ωB97M-V/C-PCM//B3LYP-D4 predicts that the aqueous cleavage of the Al-N bond of Al(OH)F(H2O)-NHAl(OH)2(H2O) (a cluster model of AlN) by acid hydrolysis with H3O⁺ (3 further explicit waters, etchant at 1 mol/L, hydrolysis) (remark: this method missed its lab check; the change with temperature is unreliable; the metal has fewer neighbors than in many solids, so may react far more easily than its film; the metal may hold too few waters; ωB97M-V's barriers on metals are below measured ones; forms with a further bridge, which can be much lower, were left out) has a decadic logarithm of the Eyring–Polanyi rate per bond in s⁻¹ at 80 °C with etchant at 1 mol dm⁻³ of 0.8 and a decadic logarithm of the Eyring–Polanyi rate per bond in s⁻¹ at 160 °C with etchant at 1 mol dm⁻³ of 2.9.